## dissociative electron attachment to gas-phase RuCl(CO) yielding Ru(CO)⁻ + Cl
PBE0-D3(BJ)//ωB97X-D3(BJ) results
remark: not checked against measurements; a ground state's spin is unsure
reaction threshold energy from thermochemistry at 0 K: 2.56 eV

## loss of one F atom from adsorbed SiH2F to the Mo(321) surface, leaving SiH2* and F*
harmonic transition-state theory on RPBE//rev-vdW-DF2 results
log10 of the forward rate constant in s⁻¹ at 200 °C: 5.6
log10 of the forward rate constant in s⁻¹ at 300 °C: 7.0
log10 of the forward rate constant in s⁻¹ at 400 °C: 7.9
300 °C reverse rate constant per site at unit coverages, log10(k/s⁻¹): 3.4

## the fcc Cu(111) / 7 atomic planes of bcc Ta(110) / fcc Cu(111) junction, listed from the bottom up, matched at 14:10:14 surface cells, strained by up to 2.1%, each crystal's close-packed rows turned from the last one's by 9° then 9°, the two leads aligned
LAK + Landauer transport results
remark: the same calculation in r2SCAN missed its lab check on sharp joins of pure metals; an idealized interface
AR: 1.70 fΩ m²
mean electron reflection probability: 65.6 %
Landauer–Büttiker conductance per unit area: 0.3846 ×10¹⁵ S/m²

## Si, interstitial cadmium atom (Cd_i), total magnetization (μB): 0 for q = +2, 1 for q = +1
r2SCAN results
remark: one charge is never the lowest (negative U); such barriers missed their lab check, and real ones can be far lower
classical barrier for hole capture at charge state +1 (configuration-coordinate diagram): 1.36 eV
ΔE_b for h⁺ capture (Marcus), initial charge state +1: 1.94 eV

## gas-phase reaction SeHMe → SeH + Me
a collision-limit estimate on PBE0-D3(BJ) results
remark: not checked against measurements
maximum possible log10 k∞ at 200 °C, k∞ in s⁻¹: -12.1
maximum possible log10 k∞ at 300 °C, k∞ in s⁻¹: -7.0
maximum possible log10 k∞ at 400 °C, k∞ in s⁻¹: -3.5

## a-InGaZnO4 at a low density of 5.53 g/cm³, O atom (bonded to 2 In and 1 Ga; 2.82 Å from the defect) at an O vacancy (charge 0; the missing O was bonded to 2 In and 1 Ga; nearest metals In at 1.5 Å, In at 2.0 Å, Ga at 2.9 Å, Ga at 3.2 Å and In at 3.2 Å)
HSE06 on r²SCAN geometries results
remark: such values missed their lab check; a learned potential made the glass
oxygen-17 quadrupolar coupling C_Q: 4.62 MHz

## gas-phase dissociation CoCp(N2)⁺ → Co(N2)⁺ + Cp
ωB97M-V//ωB97X-D3(BJ) results
remark: not checked against measurements
energy of dissociation at 0 K: 3.41 eV

## a free-standing (111) film of 5 cation layers cut from monoclinic (P21/c) HfO2, with 4 × (O added as a peroxide) on each face per 49 Å² cell
r²SCAN+rVV10 results
remark: not checked against measurements
separation of cation layers 1 and 2 (layer 1 outermost, mean of the two faces): 2.837 angstrom
separation of cation layers 2 and 3 (layer 1 outermost, mean of the two faces): 2.822 angstrom

## gaseous LaMe, name: methyllanthanum
ωB97M-V//ωB97X-D3(BJ) results
remark: not checked against measurements; not a one-electron transition, so may not be a spectrum's first strong band
vertical IP: 5.40 eV

## a free-standing (011) film of 12 cation layers cut from polar orthorhombic (Pca21) ZrO2, polar axis c, with 3 H2O taken up on each face and 1 × (H⁺ taken off on the positive face and H⁺ added on the negative face) per 38 Å² cell
r²SCAN+rVV10 results
remark: not checked against measurements
average cation–H2O bond length for 1-fold coordinated H2O on the negative polar surface: 2.43 angstrom
mean Bader charge on H2O bonded to 1 cation at the negative polar face: 0.00 e

## SrAg in Pnma, No. 62, r2SCAN-relaxed structure, b < c < a
r2SCAN results
ballistic conductance per unit area across the (111) plane: 0.345 ×10¹⁵ S/m²

## bare Pnma-NiSi(010) (b < a, c), tricarbonyl(trimethylenemethane)ruthenium adsorbed, in-plane cell area 1.13 nm²
rev-vdW-DF2//r²SCAN+rVV10 results
remark: not checked against measurements; a lower, reacted state exists; the adsorbed molecule has a nearly broken bond; the slab has a lower form
energy of molecular adsorption, with negative values meaning bound: -1.56 eV

## 4H-SiC (P63mc) with Bi on 6.25% of the Si sites (3.0×10²¹ cm⁻³), periodic array of neutral dopants, site beside 4 C (quasi-cubic), at the undoped r2SCAN lattice, site symmetry 3m, no spin-orbit coupling
HSE06 on r²SCAN geometries results
remark: not checked against measurements; another form is close in energy, and other methods may prefer it; one dopant per cell can't show mixed charge states
free-electron density normalized to the dopant density (n/N_dop): 1

## Ru on Ni's site in amorphous Ni50Zr50, mean over sites
RPBE on r²SCAN geometries results
remark: the same calculation in r2SCAN missed its lab check; a learned potential made the glass; only 1 site gave a value; sites were chosen for an easy hop of the host's atom
difference in vacancy-mediated diffusion activation energy from Ni self-diffusion, taken as barrier difference less vacancy binding energy: 0.07 eV

## α-cristobalite SiO2(101) surface with 4.9 single silanol groups per nm², band of the Hf-O stretch of OH bonded to Hf (the 3rd highest in wavenumber of 3 such; 2 modes per cell) at the reacting site before the step Hf-O-H* + SiCl4 → Hf-O-SiCl3* + HCl (earlier: HfCl4 binds at O-H and loses Cl as HCl, then H2O replaces the grafted group's Cl with OH, releasing HCl (three times)), 1.6 nm² per periodic cell
PBEsol results
remark: not checked against measurements
integrated IR absorption intensity per cell, polarised along the surface normal: 2.5 km/mol

## CH3C(O)CHC(O)CH3(a) + O(a) → CH3C(O)CHC(CH2)O(a) + OH(a) on the Ru(0001) slab, acac: acetylacetonate
optB88-vdW//rev-vdW-DF2 results
remark: the same calculation in rev-vdW-DF2 missed its lab check
activation energy E_a (reference: reactants adsorbed separately): 1.40 eV

## monoclinic (P21/c) HfO2 with Y on 12.5% of the cation sites and Ta on 12.5% of the cation sites, stress-free, one quasi-random Hf24Y4Ta4O64 cell
r2SCAN results
remark: not checked against measurements
one third of the trace of the optical dielectric tensor: 4.60

## the reaction 7 Al(CH3)3(g) + TiI4(g) → Al3Ti(s) + 4 AlI(g) + 21 CH3(g)
rev-vdW-DF2 results
remark: this method missed its lab check, putting depositions too far uphill
reaction energy without zero-point or thermal corrections: 42.45 eV
ΔG at 200 °C with each gas at 1 bar: 29.65 eV
ΔG at 300 °C with each gas at 1 bar: 27.38 eV
ΔG at 400 °C with each gas at 1 bar: 25.14 eV

## perovskite phase of SrTiO3, (110) film at +3% biaxial strain, space group Cc, pseudocubic axes a ≤ b
LDA results
remark: not checked against measurements; the cell is polar, so this may be a frozen ferroelectric's response; omits the quantum motion that keeps real SrTiO3 non-polar
polarization estimated from nominal ionic charges: 22.9 μC/cm²

## amorphous multicomponent oxide with In, Ga and Zn cations in a mole ratio of 5:1:3, Zn atom (bonded to 4 O; 3.94 Å from the defect) at an O vacancy holding one H (charge +1; as H on metal; the missing O was bonded to 2 In, 1 Ga and 1 Zn; nearest metals Ga at 2.0 Å, In at 2.3 Å, In at 2.5 Å, Zn at 2.5 Å and In at 3.4 Å)
LAK on r²SCAN geometries results
remark: such values missed their lab check; a learned potential made the glass
nuclear quadrupole coupling constant C_Q of ⁶⁷Zn: 23.6 MHz

## gaseous RhCp(C2H4)2⁻, doublet, anion of: (cyclopentadienyl)bis(ethylene)rhodium
ωB97X-D3(BJ) results
remark: the ion is at best metastable
minimum Rh–C distance between central atom and ligand: 2.080 angstrom
largest Rh–C separation between centre and ligand: 2.684 angstrom
C2H4-Rh-C2H4 angle: 101 degrees
smallest C2H4-Rh-Cp angle: 129 degrees
largest C2H4-Rh-Cp angle: 130 degrees

## 2H-MoTe2, germanium substituting for tellurium (GeTe)
r²SCAN+rVV10 results
N_unpaired (q = 0): 0.0

## single gas-phase pair of neutral Si and Zn atoms, collision: head-on, energy: CM frame, electronic state: lowest found
scalar-relativistic ωB97M-V results
remark: not checked against measurements
minimum interatomic separation R_min in a collision at 1 eV: 1.841 angstrom
minimum interatomic separation R_min in a collision at 3 eV: 1.685 angstrom
minimum interatomic separation R_min in a collision at 10 eV: 1.440 angstrom
minimum interatomic separation R_min in a collision at 30 eV: 1.172 angstrom
minimum interatomic separation R_min in a collision at 100 eV: 0.895 angstrom
minimum interatomic separation R_min in a collision at 300 eV: 0.687 angstrom

## cubic diamond (C), substitutional selenium (SeC), minimum-energy configuration at every charge state
HSE06 results
change in defect formation energy at -1.5% volumetric strain under hydrostatic deformation, charge state +1, Fermi level at the VBM: 531 meV
change in defect formation energy at +1.5% volumetric strain under hydrostatic deformation, charge state +1, Fermi level at the VBM: -518 meV
formation energy relative to the unstrained crystal at -2% biaxial strain in the (001) plane, most stable orientation, defect charge +1, Fermi energy at the valence band edge: 1318 meV
formation energy relative to the unstrained crystal at +2% biaxial strain in the (001) plane, most stable orientation, defect charge +1, Fermi energy at the valence band edge: -1179 meV
change in defect formation energy at -1% strain under uniaxial stress along [110] for charge state +1, most favorable orientation, Fermi level at the VBM: 294 meV

## third transition state in the aqueous cleavage of the Ge-N bond of Ge(OH)3-NHGeH3 (a cluster model of germanium oxynitride) by acid hydrolysis with H3O⁺, 3 further explicit waters, etchant at 1 mol/L, associative path; at this point: Ge-N breaks and 2 H transfers
ωB97M-V/SMD//B3LYP-D4 results
WBI(Ge–N_leaving): 0.07
IAO charge on the central Ge atom: 1.78 e
IAO partial charge of the leaving nitrogen atom: -0.95 e

## solid NbOCl3, chain structure, space group P-421m, 4 formula units per primitive cell
rev-vdW-DF2 results
mass density: 3.092 g/cm³
lattice constant a: 10.893 Å
lattice constant c: 3.897 Å

## a-TiO2 with a surface OH coverage of 4.1 per nm², reaction O-[C4H12NSi]* + HfCl4 → O-HfCl3* + [C4H12NSi]Cl* at a full inhibitor layer of bis(dimethylamino)dimethylsilane (bound by SiMe2(NMe2)2 + H* → SiC4H12N* + C2H7N; 2.0 per nm²), 1.46 nm² supercell, gas pressure 10 Pa
transition-state theory on optB88-vdW//r²SCAN+rVV10 results
remark: not checked against measurements; one patch of a glass that a learned potential made; with estimated vibrations
log10 of the surface reaction rate constant relative to the adsorbed state, k in s⁻¹, T = 250 °C: 3.7

## ZrB2 in P6/mmm, No. 191, structure type AlB2, shear plane (10-10), shear direction [-12-10], other σ_ij = 0
r2SCAN results
deformation energy (19.2% strain in shear): 264.8 meV/atom
deformation energy (21% strain in shear): 296.9 meV/atom

## loss of one Br atom from adsorbed W(C2H4)Br to the W(110) surface, leaving W(C2H4)* and Br*
rev-vdW-DF2 results
remark: this method missed its lab check
energy barrier for the surface reaction from the adsorbed initial state: 0.47 eV

## initially clean β-Si3N4(10-10) surface after adsorption of 2.3 HF molecules per nm², 1.32 nm² slab cell
r²SCAN+rVV10 results
remark: a rebuilt layer, which a real surface needn't reach
broken backbonds per supercell: 3

## Na_ad on free-standing ML 2H-WS2
dielectric-dependent range-separated hybrid r²SCAN results
remark: a shallow level, mostly set by the cell's size; depends on the cell's size; such values missed their lab check
(+1/0) thermodynamic transition level above the valence band edge: 2.17 eV
(+1/0) thermodynamic transition level below the conduction band edge: 0.76 eV
ε(+1/0) vs. vacuum: -4.26 eV

## unsupported (011) nanosheet comprising 8 cationic layers of orthorhombic Pca21-Hf0.5Zr0.5O2, polar axis c, Hf and Zr in alternate planes, with 1 × (O replaced by N on the positive face and H⁺ added on the negative face) per 37 Å² cell
r²SCAN+rVV10 results
remark: not checked against measurements
cation interlayer distance d_1,2, counted from the positive polar face: 1.283 angstrom
cation interlayer distance d_2,3, counted from the positive polar face: 2.007 angstrom
cation interlayer distance d_3,4, counted from the positive polar face: 1.716 angstrom
cation interlayer distance d_4,5, counted from the positive polar face: 1.843 angstrom
cation interlayer distance d_5,6, counted from the positive polar face: 1.736 angstrom
cation interlayer distance d_6,7, counted from the positive polar face: 1.876 angstrom